Crystal  System  Theory  Remark  First-order offset voltage applied to the top electrode to make Pup and P_down equally stable [V]
short-circuited RuO2(100)/Pca2_1-Hf0.5Zr0.5O2(001)/RuO2(100) heterostructure with each electrode terminated by its O plane  8 cation planes thick, ordered alloy, rutile RuO2 strained to fit the film, abrupt single-domain model, polarization counted from cubic fluorite, with 1/2 O added and 1/2 H added for each outermost cation at its top interface  r2SCAN+rVV10  not checked against measurements  0.93